DFT results

ordered In₀.₂Al₀.₈P₀.₂As₀.₈ in Imm2 by HSE06 → computed band gap 2.0 eV
TiSn3SSe7 in P3m1, at 1 GPa by rVV10 → volume 25 Å³/atom
CdS in R3m by HSE06 → computed band gap 2.2 eV [expt.: CdS (phase not stated): band gap = 2.43 eV (298 K, direct, bulk value)]
GaSb in F4̄3m, fixed InSb cell by SCAN → computed band gap 0.0 eV [expt.: unstrained GaSb (zincblende, F-43m): band gap = 0.67 eV (300 K)]